First-principles data

- am-InGaZnO₄, Ga atom (bonded to 5 O; 3.85 Å from the defect) at interstitial H (charge -1; as H on metal; nearest metals Zn at 1.7 Å, Ga at 1.9 Å, In at 3.0 Å, In at 3.3 Å and Zn at 3.4 Å): r2SCAN (remark: such values missed their lab check; a learned potential made the glass; usually not the lowest form at this charge) quadrupole coupling C_Q of ⁷¹Ga 6.6 MHz, field-gradient asymmetry η 0.77